First-principles data

PbTe2 (Pa-3), (001) surface, 11.4 Å film by HSE06 => E_vac − E_VBM 4.55 eV
LiTl2TiCl6 (R-3, rhombohedral) by r2SCAN => lattice constant a 7.023 angstrom, cell parameter along the c axis 17.11 angstrom
wurtz-stannite Cu2MnSiSe4 by HSE06 => lattice constant a 7.963 angstrom, lattice parameter b 6.820 angstrom, cell parameter along the c axis 6.535 angstrom
Li2PdTeO6 (R3, rhombohedral), neutral native Te interstitial, relative to the pure elements, supercell of 40 atoms by HSE06 (remark: doubtful: it includes the strain energy of another functional's geometry) => defect formation energy 1.39 eV
SnSi5C2Ge4 (P1), neutral Si vacancy (site 4 of 5), 24-atom cell by r2SCAN => mean outward displacement of first-shell atoms from the defect site -0.535 angstrom, maximum displacement of a host atom from its unrelaxed position 1.739 angstrom
Ag5Cu2(110) surface (I4/mmm, tetragonal), t_film = 10.0 Å by r2SCAN => average DOS within approximately ±0.2 eV of the Fermi level 0.309 states/eV per atom
Sc2FeC2 (C2/m) by PBEsol => average DOS within approximately ±0.2 eV of the Fermi level 0.581 states/eV per atom, degree of spin polarisation around E_F 15.28 %, Hill-averaged shear modulus G_H 74.74 GPa, Young's modulus (Voigt–Reuss–Hill average) 191.0 GPa, highest spin moment of any atom 0.509 Bohr magnetons, Hill-averaged Poisson ratio 0.278
As2Se3 (C2/m), Ir substituting for As (3-fold site), 1 in 12 by PBEsol (remark: doubtful: it includes the strain energy of another functional's geometry) => substitution energy E_sub 0.81 eV
V2CrMn (Fm-3m), (110) surface, 4.0 Å film by r2SCAN => electron work function 4.65 eV
Sc7GaN8 (C2/m), neutral Ga-on-Sc antisite (site 3 of 4), 32-atom cell, from the pure elements by HSE06 (remark: doubtful: it includes the strain energy of another functional's geometry) => defect formation energy 4.52 eV
Ag3In (C2/m, monoclinic), Zn on the In site, 1 in every 8 substituted by r2SCAN => average DOS within approximately ±0.4 eV of the Fermi level 0.297 states/eV per atom
BaMo6Te8 (R-3, rhombohedral), neutral Te vacancy (4-fold site), 30-atom supercell by r2SCAN (remark: doubtful: the average over energy may be far from the value at the Fermi level itself, and can even change the other way) => average DOS within approximately ±0.4 eV of the Fermi level 0.339 states/eV per atom
La6GaSb2, (10-10) film, about 15 Å thick (on the ordered crystal's own axes), with Lu for the outermost La by PBEsol => average DOS within approximately ±0.2 eV of the Fermi level 1.404 states/eV per atom
rock-salt ZrN, In on the Zr site, 1 in every 16 substituted by r2SCAN => average DOS within approximately ±0.4 eV of the Fermi level 0.295 states/eV per atom
Fe2Ni12AlGa (I4/mmm, tetragonal) by r2SCAN (remark: doubtful: it includes the strain energy of another functional's geometry) => alloy formation enthalpy from the P4/mmm parent compounds FeNi6Ga and FeNi6Al 0.989 meV per atom
AgGaP2Se6 (P-31c, trigonal) by rev-vdW-DF2 => calculated minimum direct energy gap 0.383 eV [expt.: AgGaP2Se6 (α, orthorhombic, Pbca): band gap = 2.6 eV]
Ta3B4 (Immm), Cu substituting for Ta (7-fold site), 1 in 15 by r2SCAN => average DOS within approximately ±0.4 eV of the Fermi level 0.207 states/eV per atom
Ag2In (Pnma, orthorhombic), neutral In on the Ag site (site 1 of 2), 24-atom supercell by HSE06 => average DOS within approximately ±0.4 eV of the Fermi level 0.265 states/eV per atom
BaCu2O2 (I41/amd, tetragonal), Sr on the Ba site, 1 in every 6 substituted by r2SCAN0 => calculated widest gap in the density of states around E_F 3.641 eV, calculated E_LUMO − E_HOMO 3.641 eV
SnTiF6 (C2/c) by HSE12s => calculated widest gap in the density of states around E_F 4.200 eV, calculated E_LUMO − E_HOMO 4.200 eV
Mg2LaY2(001) surface (Cmcm, orthorhombic), t_film = 5.5 Å by HSE06 => calculated energy gap 0.00 eV
Cu2Sb3 (R-3c, rhombohedral) by SevenNet-0 (machine-learned potential) => formation energy per atom 0.06 eV atom⁻¹
Mg2Cd2ZnS5 (Cm), Cu substituting for Zn, 1 in 5 by HSE06 => calculated widest gap in the density of states around E_F 1.591 eV, calculated E_LUMO − E_HOMO 1.378 eV, total spin magnetic moment of the cell 1 Bohr magnetons, highest spin moment of any atom 0.571 Bohr magnetons
LaPtPdAl2 (P4/nmm), (100) surface, 8.7 Å film by TM => average DOS within approximately ±0.2 eV of the Fermi level 0.722 states/eV per atom